Q: What does r2SCAN give for WTi₇N₈ (#225)?
A: The shear elastic modulus is 193 GPa and the Young's modulus E is 478 GPa.

Q: What does r2SCAN+rVV10 give for RhLiTe₂ (#164)?
A: The shear elastic modulus is 32 GPa and the Young's modulus E is 79 GPa.

Task: estimate the r2SCAN+rVV10 result for 1T-PtS₂.
Answer: shear elastic modulus 35 GPa and Young's modulus E 86 GPa

Task: estimate the r2SCAN+rVV10 result for Ta₃Ge (#86).
Answer: shear elastic modulus 85 GPa and Young's modulus E 226 GPa

Q: What does r2SCAN give for TiNbAlC (P-3m1)?
A: The shear elastic modulus is 124 GPa and the Young's modulus E is 297 GPa.

Task: estimate the r2SCAN+U result for CoK₂O₂ (#14).
Answer: shear elastic modulus 14 GPa and Young's modulus E 36 GPa

Task: estimate the r2SCAN result for Cd₉Hg₂Sr (#141).
Answer: shear elastic modulus 22 GPa and Young's modulus E 58 GPa

Q: What does r2SCAN give for MgB₂C₂ (#64)?
A: The shear elastic modulus is 112 GPa and the Young's modulus E is 274 GPa.

Task: estimate the PBEsol result for AlFe₄Si₃ (#123).
Answer: shear elastic modulus 153 GPa and Young's modulus E 381 GPa

Q: What does r2SCAN give for Mg8FeIr7F48 (R-3)?
A: The shear elastic modulus is 26 GPa and the Young's modulus E is 61 GPa.

Task: estimate the r2SCAN+rVV10 result for Cd(C₄H₃O₂N₂)Cl·H₂O (#14).
Answer: shear elastic modulus 10 GPa and Young's modulus E 27 GPa

Q: What does r2SCAN give for CsYSe4 (P4/nbm)?
A: The shear elastic modulus is 21 GPa and the Young's modulus E is 53 GPa.